DFT results

One impact of a neutral 25 eV H atom on Br/Si(100)-(2×1) (two Br per dimer, one on each atom) (incident along the normal, on a line that passes 0.93 Å from Br 2.1 Å above the top and 0.70 Å from Si at the top, slab at 0 K, at the moment of the greatest force on the projectile) was studied in RPBE on r2SCAN geometries (remark: not checked against measurements; one trajectory, not a mean), where its potential energy change ΔE_pot from the resting slab and far-off projectile equals 4.52 eV.